Calculated properties

We ran r2SCAN on HSE06 geometries on a vacancy of Al in theta-Al2O3 (space group C2/m) (charge 0, spin 3/2, on the Al site with 4 O at a mean 1.77 Å, about C2 symmetry, nucleus: O with 3 Al at 1.80 to 1.93 Å, 3.06 Å from the atom with the most spin, mean of 2 alike) (remark: the ground state is unsure) and found that its ¹⁷O NQCC is -6.15 MHz and its Voronoi atomic spin population ρ is 0.462 electrons.

When an extra Zn atom in amorphous silicon oxycarbide with 9% C and no H (charge +2, Fermi level at mid-gap, mean over cells' lowest sites) is calculated with r2SCAN (remark: not checked against measurements; the glass is a bond-switching model), the heat of solution relative to bulk Zn is 2.95 eV and the E_sol (ref. free Zn atom) is 1.48 eV.

We ran LC-ωPBE-D3(BJ)/SMD//B3LYP-D4 with no outer waters on the aqueous conversion of [Co(C2H7NO)(H2O)4]²⁺ (octahedral, quartet, ligand bound by 1 alcohol OH and 1 amine N, protonated at coordinated alcohol O) to [Co(C2H7NO)(H2O)3]²⁺ (trigonal bipyramidal, quartet, ligand bound by 1 alcohol OH and 1 amine N, protonated at coordinated alcohol O) (balanced by liquid water; ligand, in any protonation state: ethanolamine) (remark: not checked against measurements) and found that its standard Gibbs free energy change at 25 °C is 15.4 kJ/mol.

We ran HSE06 on substitutional N on the O site in hafnon (hafnium silicate) (charge +2, spin 1/2, about C1 symmetry, nucleus: Si with 4 O at 1.60 to 1.77 Å, 2.57 Å from the atom with the most spin) (remark: a lower, rearranged state exists) and found that its Voronoi atomic spin population ρ is 0.010 electrons, its s-projected spin magnetization within the atom's PAW sphere is 0.003 electrons, its local p-channel spin population (PAW-sphere projection) is 0.007 electrons and its integrated d spin density inside the atomic PAW sphere is 0.002 electrons.